Computed values

| crystal | space group | method | result |
|---|---|---|---|
| Ca2Cu(SeO2Cl)2(SeO3)2 | No. 2 | r2SCAN+U | minimum Se–O interatomic distance 1.65 Å; minimum Cu–O interatomic distance 1.97 Å; minimum Ca–O interatomic distance 2.31 Å; minimum Se–Cl interatomic distance 2.38 Å |
| (NH4)3Ga2(PO4)3 | No. 15 | r²SCAN | minimum N–H interatomic distance 1.02 Å; minimum P–O interatomic distance 1.52 Å; minimum Ga–O interatomic distance 1.84 Å |
| BaGeAs | No. 187 | r2SCAN+rVV10 | minimum Ge–As interatomic distance 2.65 Å; minimum Ba–Ge interatomic distance 3.55 Å |
| CaRh3O4 | No. 223 | r²SCAN | minimum Rh–O interatomic distance 2.01 Å; minimum Ca–O interatomic distance 2.46 Å |
| YH2Br | P-3m1 | r2SCAN+rVV10 | minimum Y–H interatomic distance 2.17 Å; minimum Y–Br interatomic distance 2.90 Å |
| Ti2Pd2InBi | No. 122 | r²SCAN | minimum Ti–Pd interatomic distance 2.64 Å; minimum Pd–In interatomic distance 2.69 Å; minimum Pd–Bi interatomic distance 2.72 Å |
| CdAlNpO6 | No. 163 | r²SCAN | minimum Al–O interatomic distance 1.91 Å; minimum Np–O interatomic distance 2.02 Å; minimum Cd–O interatomic distance 2.32 Å |
| delta-titanium dihydride | No. 225 | r²SCAN | minimum Ti–H interatomic distance 1.91 Å |
| Ca2CrO3(PO4) | Cm | r2SCAN+U | minimum P–O interatomic distance 1.53 Å; minimum Cr–O interatomic distance 1.65 Å; minimum Ca–O interatomic distance 2.28 Å |
| Mg2Rh3In3 | No. 71 | r²SCAN | minimum Mg–Rh interatomic distance 2.68 Å; minimum Rh–In interatomic distance 2.77 Å |
| Ni8Zn2Sn | No. 12 | r²SCAN | shortest Ni–Ni distance 2.41 Å; minimum Ni–Zn interatomic distance 2.46 Å; minimum Ni–Sn interatomic distance 2.56 Å |
| Ag3Sc3HfTe8 | No. 166 | r2SCAN+rVV10 | minimum Hf–Te interatomic distance 2.91 Å; minimum Sc–Te interatomic distance 2.93 Å; minimum Ag–Te interatomic distance 3.00 Å |
| LaSc2Fe9 | No. 166 | r²SCAN | shortest Fe–Fe distance 2.46 Å; minimum Sc–Fe interatomic distance 2.90 Å; minimum La–Fe interatomic distance 2.92 Å |
| Rh3Ir2Pd | No. 123 | r²SCAN | minimum Rh–Ir interatomic distance 2.65 Å; shortest Pd–Pd distance 2.71 Å; shortest Rh–Rh distance 2.71 Å |
| Ni3AuSb8 | R-3 | r²SCAN | minimum Ni–Sb interatomic distance 2.57 Å; minimum Au–Sb interatomic distance 2.78 Å |
| CaZrO3 | Pnma | r²SCAN | minimum Zr–O interatomic distance 2.04 Å; minimum Ca–O interatomic distance 2.29 Å |
| Hf2NiAg3 | No. 99 | r²SCAN | minimum Hf–Ag interatomic distance 2.68 Å; minimum Hf–Ni interatomic distance 2.72 Å; shortest Ag–Ag distance 2.82 Å |
| Rb4AuHBr2 | No. 10 | r2SCAN+rVV10 | minimum Rb–H interatomic distance 3.21 Å; minimum Rb–Br interatomic distance 3.34 Å; minimum Rb–Au interatomic distance 3.36 Å |
| ZnGa11 | No. 191 | r²SCAN | shortest Ga–Ga distance 2.72 Å; shortest Zn–Zn distance 2.79 Å |
| SrRhH5 | No. 57 | r²SCAN | minimum Rh–H interatomic distance 1.59 Å; minimum Sr–H interatomic distance 2.46 Å |
| La3Pd6Al2 | No. 229 | r²SCAN | minimum Pd–Al interatomic distance 2.63 Å; minimum La–Pd interatomic distance 3.10 Å |
| Hf3Ru3GeAs2 | No. 189 | r²SCAN | minimum Ru–Ge interatomic distance 2.52 Å; minimum Ru–As interatomic distance 2.53 Å; minimum Hf–As interatomic distance 2.76 Å |
| SrPd3Ag2 | No. 191 | r²SCAN | minimum Pd–Ag interatomic distance 2.74 Å; minimum Sr–Ag interatomic distance 3.19 Å |
| ZrPd6Pt2 | No. 12 | r²SCAN | shortest Pd–Pd distance 2.76 Å; minimum Pd–Pt interatomic distance 2.76 Å; minimum Zr–Pd interatomic distance 2.76 Å |